Calculated properties

Within r2SCAN+U, monoclinic Sr2La2MgMnO8 (C2/m) is found to have an elastic constant C46 of -0.8 GPa.
Within DFT-r2SCAN, orthorhombic Sc3Sn5 (Fddd) is found to have a Sc 3d orbital occupancy per atom of 1.9, a centroid of the occupied Sc 3d PDOS (EF = 0) of -1.72 eV, a Sn 5s orbital occupancy per atom of 1.4, a centroid of the occupied Sn 5s PDOS (EF = 0) of -7.67 eV, a Sn 5p orbital occupancy per atom of 2.9 and a centroid of the occupied Sn 5p PDOS (EF = 0) of -3.15 eV.
monoclinic Tl3CeY2S6 (C2/m) was studied in DFT-HSE06, where its theoretical minimum vertical gap between the valence and conduction bands equals 2.66 eV.
Within DFT-r2SCAN, tetragonal Sr2Ag2In (P4/mbm) is found to have a D(EF) of 0.55 per eV per atom.
Within DFT-HSE06, cubic double perovskite lead scandium tantalate is found to have a theoretical band gap of 3.6 eV.
beta-lithium arsenate was studied in DFT-HSE06, where its theoretical minimum vertical gap between the valence and conduction bands equals 6.64 eV and its theoretical Eg^SOC equals 6.51 eV.
Within r2SCAN+rVV10, tetragonal CsAgCdTe2 (I-4m2) is found to have a first-neighbor distance r(Ag–Te) of 2.89 Å, a first-neighbor distance r(Cd–Te) of 2.89 Å and a first-neighbor distance r(Cs–Te) of 3.90 Å.
Within r2SCAN+rVV10, Cu2GeSiTe4 (Fmm2) is found to have a Cu 3d orbital occupancy per atom of 9.8, a centroid of the occupied Cu 3d PDOS (EF = 0) of -2.55 eV, a Ge 4s orbital occupancy per atom of 1.8, a centroid of the occupied Ge 4s PDOS (EF = 0) of -7.91 eV, a Ge 4p orbital occupancy per atom of 2.2 and a Si 3p orbital occupancy per atom of 2.5.